| Formula | Method | Remark | Reaction energy of formation from gaseous CH<sub>4</sub> and gaseous H<sub>2</sub> [eV] |
|---|---|---|---|
| CH<sub>3</sub>CH(CH<sub>2</sub>)CH<sub>3</sub>* on Al-terminated D0₂₃ (tI16) ZrAl<sub>3</sub>(110) | r²SCAN+rVV10//rev-vdW-DF2 | the same calculation in rev-vdW-DF2 missed its lab check | 2.33 |